HISS run on As on Si's site with added H near the interface of HfO2/SiO2 on Si0.75Ge0.25(001) strained to Si, 3.1 Å into the Si0.75Ge0.25 from interface 1, the upper (001) face of Si0.75Ge0.25 against SiO2 (remark: one site in one model; shallow levels aren't counted; the passivant doesn't stay bonded at the defect) finished: energetically favoured charge state with EF at the top of the Si0.75Ge0.25 valence band = 2 e, stable charge state for the Fermi level at the Si0.75Ge0.25 conduction band minimum = 0.00 e
r²SCAN run on F added to a regular Si-Si bond near the interface of SiO2 on Si-strained Si0.75Ge0.25(001), 1.5 Å into the Si0.75Ge0.25 from interface 1 (remark: one site in one model; shallow levels aren't counted; the passivant doesn't stay bonded at the defect; the defect moves or rebonds away from this site; its depth differs with its charge) finished: energetically favoured charge state with EF at the top of the Si0.75Ge0.25 valence band = 0.00 e, stable charge state for the Fermi level at the Si0.75Ge0.25 conduction band minimum = -1 e
HSE run on interstitial H near the interface of pseudomorphic Si on Si0.75Ge0.25(001), 4.1 Å into the Si0.75Ge0.25 from interface 1, bonded to 2 Si at charge +1, bonded to 1 Si at charge -1 (remark: one site in one model; shallow levels aren't counted) finished: energetically favoured charge state with EF at the top of the Si0.75Ge0.25 valence band = 1 e, stable charge state for the Fermi level at the Si0.75Ge0.25 conduction band minimum = -1 e